Computed values

EuYbH<sub>2</sub>I<sub>2</sub> (space group P4mm, tetragonal) | r²SCAN+rVV10 | Eu magnetic moment: 6.68 Bohr magnetons
double perovskite La<sub>2</sub>CoIrO<sub>6</sub> | r²SCAN | Co magnetic moment: 2.61 Bohr magnetons | Ir magnetic moment: 0.43 Bohr magnetons